[PBEsol] MnO2 (Pnnm), +1.5% biaxial strain in the (001) plane, other dimensions held: average distance from each atom to its closest neighbor = 1.877 Å, smallest first-neighbour distance of manganese = 1.877 Å, maximum first-shell bond length around manganese = 1.907 Å